PBEsol gives a neutral Ga-on-Mg antisite in Mg3Y3PdCuGa [P3] (27-atom cell, from the pure elements) a defect formation enthalpy ΔH_f of -0.81 eV. PET-OMat-S+D3(BJ) (machine-learned potential) gives ordered InP0.5Sb0.5 [C2] a Θ_D (elastic) of 228.7 K. vdW-DF-cx gives the InNiPdZn(110) surface [F-43m] (10.9 Å film) (remark: doubtful: it includes the strain energy of another functional's geometry) a surface energy σ of 1.35 J/m^2. HSE06 gives the AgLa2Sc(110) surface [P4mm] (5.0 Å film) a density of states within about 0.2 eV of the Fermi energy of 0.863 states/eV per atom. HISS gives the Ga3NPSb(010) surface [Cm] (5.6 Å film) (remark: doubtful: it includes the strain energy of another functional's geometry) a surface energy σ of 0.64 J/m^2. TM predicts that a neutral Br vacancy (site 2 of 3) in La4Br5Cl [C2/m] (30-atom cell, from the pure elements) (remark: doubtful: it includes the strain energy of another functional's geometry) has a defect formation enthalpy ΔH_f of 4.26 eV. HSE06 predicts that a neutral P vacancy (site 1 of 2) in ordered ZnSnP1.5Sb0.5 [C2] (32-atom cell) has a calculated max. energy gap near E_F of 0.629 eV and a calculated energy separation between the highest filled and lowest empty states of 0.000 eV. PBEsol predicts that a (111) film of Ni6Zn2N (about 12 Å thick (on the ordered crystal's own axes)) has an a of 5.097 Å, an average nearest-neighbor distance of 1.994 Å and a vertical height h between the lowest and highest atoms of 10.75 Å.